Calculated properties

When Pca2₁ HfO₂ with 6.25% Er on cation sites, compensated by vacancies on 1.56% of O sites ((111) film at 0% biaxial strain, one quasi-random Hf30Er2O63 cell, single domain, axis 1 the long one and 3 along the polarization as counted from fluorite) is calculated with PBEsol (remark: not checked against measurements), the elastic constant C44 is 85 GPa, the elastic constant C55 is 81 GPa and the elastic constant C66 is 118 GPa.